Calculated properties

At the transition-state theory on ωB97M-V//r2SCAN+rVV10 level, the reaction OH* + EtSH → SEt* + H2O (EtSH = ethanethiol) on amorphous SiO2 with 4.1 OH per nm² (1.45 nm² cell, gas at 10 Pa) (remark: r2SCAN+rVV10 missed its lab check on sticking probabilities; one patch of a glass that a learned potential made; the slab has a lower form) shows an activation energy for reaction out of the adsorbed state from the Arrhenius equation at 250 °C of 1.88 eV, a log10 of the rate constant from the adsorbed state in s⁻¹ at 250 °C of -6.6, a log kb (base 10, backward reaction, s⁻¹) at 250 °C of 5.1 and a log10 γ (γ = reaction probability per collision) at 250 °C of -16.2.